Q: What does r2SCAN+SOC give for Sr₂BiGaO₆ [P2₁/c]?
A: The spin-orbit-induced spin splitting in the valence band is 0.00 meV, the VB spin-splitting coefficient α is 0.00 eV Å, the conduction-band spin splitting is 0.00 meV and the CB spin-splitting coefficient α is 0.00 eV Å.

Q: What does r2SCAN+SOC give for K4NaCuO2S [P4/mmm]?
A: The spin-orbit-induced spin splitting in the valence band is 0.00 meV, the VB spin-splitting coefficient α is 0.00 eV Å, the conduction-band spin splitting is 0.00 meV and the CB spin-splitting coefficient α is 0.00 eV Å.

Q: What does r2SCAN+SOC give for MgSnTeO₆ [P321]?
A: The spin-orbit-induced spin splitting in the valence band is 5 meV and the conduction-band spin splitting is 0.00 meV.

Q: What does r2SCAN+SOC give for BaP3 [C2/m]?
A: The spin-orbit-induced spin splitting in the valence band is 0.00 meV, the VB spin-splitting coefficient α is 0.00 eV Å, the conduction-band spin splitting is 0.00 meV and the CB spin-splitting coefficient α is 0.00 eV Å.

Q: What does r2SCAN+SOC give for C₆H₈ClNO [P2₁/c]?
A: The spin-orbit-induced spin splitting in the valence band is 0.00 meV, the VB spin-splitting coefficient α is 0.00 eV Å, the conduction-band spin splitting is 0.00 meV and the CB spin-splitting coefficient α is 0.00 eV Å.

Q: What does r2SCAN+SOC give for C₁₄H₁₂O₅ [P1̄]?
A: The spin-orbit-induced spin splitting in the valence band is 0.00 meV, the VB spin-splitting coefficient α is 0.00 eV Å, the conduction-band spin splitting is 0.00 meV and the CB spin-splitting coefficient α is 0.00 eV Å.

Q: What does r2SCAN+SOC give for AgMgIrF₆ [P3̄1c]?
A: The spin-orbit-induced spin splitting in the valence band is 0.00 meV, the VB spin-splitting coefficient α is 0.00 eV Å, the conduction-band spin splitting is 0.00 meV and the CB spin-splitting coefficient α is 0.00 eV Å.

Task: estimate the r2SCAN+SOC result for C₅H₈AgBrN₂ [C2/m].
Answer: spin-orbit-induced spin splitting in the valence band 0.00 meV, VB spin-splitting coefficient α 0.00 eV Å, conduction-band spin splitting 0.00 meV and CB spin-splitting coefficient α 0.00 eV Å

Task: estimate the r2SCAN+SOC result for SrAg₂PdCl₆ [P1].
Answer: spin-orbit-induced spin splitting in the valence band 130 meV and conduction-band spin splitting 3 meV

Task: estimate the r2SCAN+SOC result for ordered TcSe₀.₅S₁.₅ [P1̄].
Answer: spin-orbit-induced spin splitting in the valence band 0.00 meV, VB spin-splitting coefficient α 0.00 eV Å, conduction-band spin splitting 0.00 meV and CB spin-splitting coefficient α 0.00 eV Å

Q: What does r2SCAN+SOC give for Li₄Ge₃SiO₁₀ [P1]?
A: The spin-orbit-induced spin splitting in the valence band is 0.00 meV and the conduction-band spin splitting is 0.00 meV.

Task: estimate the r2SCAN+SOC result for KNa2SbCl6 [R3].
Answer: spin-orbit-induced spin splitting in the valence band 9 meV, conduction-band spin splitting 22 meV and CB spin-splitting coefficient α 0.20 eV Å

Q: What does r2SCAN+SOC give for ordered Cs₀.₆Rb₀.₄I [C2/m]?
A: The spin-orbit-induced spin splitting in the valence band is 0.00 meV, the VB spin-splitting coefficient α is 0.00 eV Å, the conduction-band spin splitting is 0.00 meV and the CB spin-splitting coefficient α is 0.00 eV Å.

Q: What does r2SCAN+SOC give for C₁₀H₁₂N₆O [C2/c]?
A: The spin-orbit-induced spin splitting in the valence band is 0.00 meV, the VB spin-splitting coefficient α is 0.00 eV Å, the conduction-band spin splitting is 0.00 meV and the CB spin-splitting coefficient α is 0.00 eV Å.

Q: What does r2SCAN+SOC give for C₇H₇N₃O₃ [Pmn2₁]?
A: The spin-orbit-induced spin splitting in the valence band is 0.00 meV and the conduction-band spin splitting is 0.00 meV.

Task: estimate the r2SCAN+SOC result for C₈H₄F₄N₂O [P1̄].
Answer: spin-orbit-induced spin splitting in the valence band 0.00 meV, VB spin-splitting coefficient α 0.00 eV Å, conduction-band spin splitting 0.00 meV and CB spin-splitting coefficient α 0.00 eV Å

Q: What does r2SCAN+SOC give for calcium thiogallate [P2₁/c]?
A: The spin-orbit-induced spin splitting in the valence band is 0.00 meV, the VB spin-splitting coefficient α is 0.00 eV Å, the conduction-band spin splitting is 0.00 meV and the CB spin-splitting coefficient α is 0.00 eV Å.

Q: What does r2SCAN+SOC give for CsNaMoO₄·2H₂O [P2₁2₁2₁]?
A: The spin-orbit-induced spin splitting in the valence band is 7 meV and the conduction-band spin splitting is 0.00 meV.

Task: estimate the r2SCAN+SOC result for C20H18 [C2].
Answer: spin-orbit-induced spin splitting in the valence band 0.00 meV and conduction-band spin splitting 0.00 meV

Q: What does r2SCAN+SOC give for MgHgZnF6 [P-31c]?
A: The spin-orbit-induced spin splitting in the valence band is 0.00 meV, the VB spin-splitting coefficient α is 0.00 eV Å, the conduction-band spin splitting is 0.00 meV and the CB spin-splitting coefficient α is 0.00 eV Å.

Q: What does r2SCAN+SOC give for BiGaO₃ [R3c]?
A: The spin-orbit-induced spin splitting in the valence band is 19 meV, the conduction-band spin splitting is 89 meV and the CB spin-splitting coefficient α is 0.63 eV Å.

Q: What does r2SCAN+SOC give for RbBa₄P₃O [I4/mcm]?
A: The spin-orbit-induced spin splitting in the valence band is 0.00 meV, the VB spin-splitting coefficient α is 0.00 eV Å, the conduction-band spin splitting is 0.00 meV and the CB spin-splitting coefficient α is 0.00 eV Å.

Task: estimate the r2SCAN+SOC result for skutterudite Rh₂Ge₃Se₃.
Answer: spin-orbit-induced spin splitting in the valence band 0.00 meV, VB spin-splitting coefficient α 0.00 eV Å, conduction-band spin splitting 0.00 meV and CB spin-splitting coefficient α 0.00 eV Å

Q: What does r2SCAN+SOC give for alpha-tetraphosphorus tetrasulfide?
A: The spin-orbit-induced spin splitting in the valence band is 0.00 meV, the VB spin-splitting coefficient α is 0.00 eV Å, the conduction-band spin splitting is 0.00 meV and the CB spin-splitting coefficient α is 0.00 eV Å.